DFT results

With r2SCAN, we obtain for cubic Os₄FeMn₃ (space group Im-3m) a largest atom-resolved magnetic moment of 3.31 μB, a net magnetization of 1.40 T, a magnitude of the spin polarization at the Fermi level of 73 % and an energy gain of the FM state over the most stable alternative spin configuration of 41 meV per magnetic atom. With r2SCAN, we obtain for InTi4N3 (space group P63/mmc) a calculated bandgap energy of 0.00 eV. With HSE06, we obtain for orthorhombic Cu₄TeS (space group C222₁) a calculated bandgap energy of 0.98 eV. Calculations on orthorhombic GaNb₆C₄ (space group Cmcm) with r2SCAN yield a theoretical density of 7.85 g/cm³, an E_compound − E_competing phases of 19 meV atom⁻¹, a cohesive energy Ec of 7.18 eV/atom and a N(EF) of 0.35 per eV per atom.